{"compound": "tungsten cluster (n = 6) on a bare monoclinic-phase HfO2(-111) substrate", "system": "lowest form found, unreacted with the surface", "method": "rev-vdW-DF2", "remark": "the same calculation in r2SCAN+rVV10 missed its lab check; rests on an intact structure that is metastable against reacting with the surface; the program warned about an electronic state", "per-atom dissociation energy of the supported cluster into isolated adatoms [eV]": 3.40, "energy required to detach a single atom from the cluster onto the bare surface as an isolated adatom [eV]": 4.03, "E_frag (4 + 2 atoms, fragments adsorbed) [eV]": 4.52, "E_frag (3 + 3 atoms, fragments adsorbed) [eV]": 5.22}
{"compound": "Ta6/Ti(0001)", "system": "lowest form found, unreacted with the surface", "method": "r2SCAN+rVV10", "remark": "this method missed its lab check; the slab's magnetism may be an artefact", "per-atom dissociation energy of the supported cluster into isolated adatoms [eV]": 1.24, "energy required to detach a single atom from the cluster onto the bare surface as an isolated adatom [eV]": 1.61, "energy per atom above the bulk-metal reference [eV]": 1.12, "mean adsorption energy per atom relative to free atoms (positive = exothermic) [eV]": 7.19, "E_frag (4 + 2 atoms, fragments adsorbed) [eV]": 2.04, "E_frag (3 + 3 atoms, fragments adsorbed) [eV]": 1.14}
{"compound": "a 4-atom Ru cluster on bare rutile TiO2(110)", "system": "lowest form found, unreacted with the surface", "method": "GGA-PBEsol", "remark": "the same calculation in r2SCAN+rVV10 missed its lab check; depends on the slab's thickness", "per-atom dissociation energy of the supported cluster into isolated adatoms [eV]": 1.72, "energy required to detach a single atom from the cluster onto the bare surface as an isolated adatom [eV]": 2.91, "energy per atom above the bulk-metal reference [eV]": 2.74, "mean adsorption energy per atom relative to free atoms (positive = exothermic) [eV]": 5.03, "E_frag (2 + 2 atoms, fragments adsorbed) [eV]": 1.95}
{"compound": "Ta3/Ru(0001)", "system": "lowest form found, unreacted with the surface", "method": "RPBE", "remark": "the same calculation in r2SCAN+rVV10 missed its lab check", "per-atom dissociation energy of the supported cluster into isolated adatoms [eV]": -0.08, "energy required to detach a single atom from the cluster onto the bare surface as an isolated adatom [eV]": -0.05, "energy per atom above the bulk-metal reference [eV]": 0.34, "mean adsorption energy per atom relative to free atoms (positive = exothermic) [eV]": 7.13}
{"compound": "Mo_4 cluster on the clean W-terminated WC(0001) surface", "system": "lowest form found, unreacted with the surface", "method": "GGA-PBEsol", "remark": "the same calculation in r2SCAN+rVV10 missed its lab check", "per-atom dissociation energy of the supported cluster into isolated adatoms [eV]": 0.54, "energy required to detach a single atom from the cluster onto the bare surface as an isolated adatom [eV]": 1.11, "energy per atom above the bulk-metal reference [eV]": 0.97, "mean adsorption energy per atom relative to free atoms (positive = exothermic) [eV]": 6.15, "E_frag (2 + 2 atoms, fragments adsorbed) [eV]": 1.48}
{"compound": "Cu3/Al(111)", "system": "lowest form found, unreacted with the surface", "method": "r2SCAN+rVV10", "remark": "this method missed its lab check", "per-atom dissociation energy of the supported cluster into isolated adatoms [eV]": 0.43, "energy required to detach a single atom from the cluster onto the bare surface as an isolated adatom [eV]": 0.81, "energy per atom above the bulk-metal reference [eV]": 0.63, "mean adsorption energy per atom relative to free atoms (positive = exothermic) [eV]": 3.51}
{"compound": "a 3-atom W cluster on monolayer h-BN", "system": "lowest form found, unreacted with the surface", "method": "GGA-PBEsol", "remark": "the same calculation in r2SCAN+rVV10 missed its lab check; a cluster changed between flat and heaped in this method", "per-atom dissociation energy of the supported cluster into isolated adatoms [eV]": 3.93, "energy required to detach a single atom from the cluster onto the bare surface as an isolated adatom [eV]": 6.27, "energy per atom above the bulk-metal reference [eV]": 4.90, "mean adsorption energy per atom relative to free atoms (positive = exothermic) [eV]": 4.25}
{"compound": "adsorbed bismuth cluster of 4 atoms on clean α-Al2O3(0001)", "system": "lowest form found, unreacted with the surface", "method": "GGA-PBEsol", "remark": "the same calculation in r2SCAN+rVV10 missed its lab check", "per-atom dissociation energy of the supported cluster into isolated adatoms [eV]": 1.63, "energy required to detach a single atom from the cluster onto the bare surface as an isolated adatom [eV]": 2.34, "mean adsorption energy per atom relative to free atoms (positive = exothermic) [eV]": 2.63, "E_frag (2 + 2 atoms, fragments adsorbed) [eV]": 2.11}
{"compound": "6-atom Au cluster on CH3-terminated Si(111), with one CH3 per top-layer Si atom", "system": "lowest form found, unreacted with the surface", "method": "rev-vdW-DF2", "remark": "the same calculation in r2SCAN+rVV10 missed its lab check; may include a change of the surface itself", "per-atom dissociation energy of the supported cluster into isolated adatoms [eV]": 1.66}
{"compound": "5-atom Ti cluster supported on α-cristobalite SiO2(101) with a single-silanol density of 4.9 nm⁻²", "system": "lowest form found, unreacted with the surface", "method": "r2SCAN+rVV10", "remark": "this method missed its lab check; may include a change of the surface itself; rests on an intact structure that is metastable against reacting with the surface", "per-atom dissociation energy of the supported cluster into isolated adatoms [eV]": 1.87, "energy required to detach a single atom from the cluster onto the bare surface as an isolated adatom [eV]": 2.80, "energy per atom above the bulk-metal reference [eV]": 2.06, "mean adsorption energy per atom relative to free atoms (positive = exothermic) [eV]": 2.82, "E_frag (3 + 2 atoms, fragments adsorbed) [eV]": 2.65}
{"compound": "Co_4 cluster on the clean Ti-terminated TiN(111) surface", "system": "lowest form found, unreacted with the surface", "method": "r2SCAN+rVV10", "remark": "this method missed its lab check; the slab's magnetism may be an artefact", "per-atom dissociation energy of the supported cluster into isolated adatoms [eV]": 0.32, "energy required to detach a single atom from the cluster onto the bare surface as an isolated adatom [eV]": 0.47, "mean adsorption energy per atom relative to free atoms (positive = exothermic) [eV]": 4.50, "E_frag (2 + 2 atoms, fragments adsorbed) [eV]": 0.83}
{"compound": "Ir_4 cluster on monolayer MoSe2", "system": "lowest form found, unreacted with the surface", "method": "r2SCAN+rVV10", "remark": "this method missed its lab check; rests on an intact structure that is metastable against reacting with the surface", "per-atom dissociation energy of the supported cluster into isolated adatoms [eV]": 1.36, "energy required to detach a single atom from the cluster onto the bare surface as an isolated adatom [eV]": 2.18, "E_frag (2 + 2 atoms, fragments adsorbed) [eV]": 3.62}
{"compound": "supported Bi_4 cluster on bare θ-TaN(0001), Ta-terminated", "system": "lowest form found, unreacted with the surface", "method": "r2SCAN+rVV10", "remark": "this method missed its lab check; a larger cell may hold a lower, longer shape; the program warned about an electronic state; the slab's magnetism may be an artefact", "per-atom dissociation energy of the supported cluster into isolated adatoms [eV]": -0.09, "energy required to detach a single atom from the cluster onto the bare surface as an isolated adatom [eV]": -0.19, "mean adsorption energy per atom relative to free atoms (positive = exothermic) [eV]": 4.59, "E_frag (2 + 2 atoms, fragments adsorbed) [eV]": 0.27}
{"compound": "Mo_2 cluster on monolayer WS2", "system": "lowest form found, unreacted with the surface", "method": "r2SCAN+rVV10", "remark": "this method missed its lab check", "per-atom dissociation energy of the supported cluster into isolated adatoms [eV]": 1.09, "energy required to detach a single atom from the cluster onto the bare surface as an isolated adatom [eV]": 2.19, "energy per atom above the bulk-metal reference [eV]": 4.08, "mean adsorption energy per atom relative to free atoms (positive = exothermic) [eV]": 1.90}
{"compound": "rhodium cluster (n = 6) on a bare RuO2(110) substrate", "system": "lowest form found, unreacted with the surface", "method": "RPBE", "remark": "the same calculation in r2SCAN+rVV10 missed its lab check; the slab's magnetism may be an artefact", "per-atom dissociation energy of the supported cluster into isolated adatoms [eV]": 1.13, "energy required to detach a single atom from the cluster onto the bare surface as an isolated adatom [eV]": 0.58, "energy per atom above the bulk-metal reference [eV]": 1.33, "mean adsorption energy per atom relative to free atoms (positive = exothermic) [eV]": 3.65, "E_frag (4 + 2 atoms, fragments adsorbed) [eV]": 1.70, "E_frag (3 + 3 atoms, fragments adsorbed) [eV]": 2.02}
{"compound": "supported Au_5 cluster on a graphene sheet", "system": "lowest form found, unreacted with the surface", "method": "r2SCAN+rVV10", "remark": "this method missed its lab check; a larger cell may hold a lower, longer shape", "per-atom dissociation energy of the supported cluster into isolated adatoms [eV]": 1.59, "energy required to detach a single atom from the cluster onto the bare surface as an isolated adatom [eV]": 1.83, "energy per atom above the bulk-metal reference [eV]": 1.73, "mean adsorption energy per atom relative to free atoms (positive = exothermic) [eV]": 2.09, "E_frag (3 + 2 atoms, fragments adsorbed) [eV]": 1.86}